First-principles data

We ran r2SCAN molecular dynamics on the recoil ejection of CuH from the surface of (111) surface of copper, initially bare, with 13.7 hydrogen atoms added per square nanometer (whole CuH group kicked away from the surface along its normal, ligands shared with neighbours included, 9 Cu-Cu, 2 Cu-H and 2 H-Cu surface bonds, Cu 0.79 Å below the topmost atom, 0.66 nm² slab cell at 0 K, single trajectory, 5.716 eV recoil) and found that its emission angle with respect to the normal at the moment the copper escapes the surface is 0 °, its parallel kinetic energy E_∥ of Cu on clearing the surface is 0.00 eV, its kinetic energy E_k of the slab as the copper atom comes free of the surface is 0.18 eV and its maximum displacement magnitude among slab atoms when the Cu recoil has just cleared the surface is 0.48 angstrom.
When the recoil ejection of ZnF from the surface of amorphous InGaZnO4 with 2 F substituted for each O at 3.4 per nm², from the bare surface (kick along the outward normal to the group ZnF as a whole with ligands that it shared with its neighbours, which has 2 Zn-O, 2 Zn-F and 1 F-Ga bonds to the surface and whose Zn lies 1.20 Å below the highest atom, 1.16 nm² cell at 0 K, one trajectory after a recoil of 7.585 eV) is calculated with r2SCAN molecular dynamics (remark: may be off, as the trajectory didn't conserve energy well; a learned potential made the glass), the angle of departure from the surface normal as the recoiling ZnF2 comes clear is 31 °, the E_trans,∥(ZnF2) on clearing the surface is 0.25 eV, the KE_rot + KE_vib of ZnF2 as it clears the surface is 0.44 eV, the instantaneous kinetic energy of the substrate atoms as the ZnF2 breaks clear is 0.68 eV and the maximum atomic displacement in the slab as the ZnF2 clears the surface is 2.36 angstrom.
We ran r2SCAN molecular dynamics on the recoil ejection of HfF from the surface of fluorinated (-111) facet of m-HfO2 carrying 18.3 F per nm² (kick 25° from the outward normal at a random open azimuth to the group HfF as a whole, which has 3 Hf-O and 4 Hf-F bonds to the surface and whose Hf lies 1.78 Å below the highest atom, 1.31 nm² cell at 0 K, one trajectory after a recoil of 13.0 eV) (remark: may be off, as the trajectory didn't conserve energy well) and found that its angle of departure from the surface normal as the recoiling HfF4 comes clear is 65 °, its E_trans,∥(HfF4) on clearing the surface is 2.20 eV, its KE_rot + KE_vib of HfF4 as it clears the surface is 1.17 eV, its instantaneous kinetic energy of the substrate atoms as the HfF4 breaks clear is 2.47 eV and its maximum atomic displacement in the slab as the HfF4 clears the surface is 1.71 angstrom.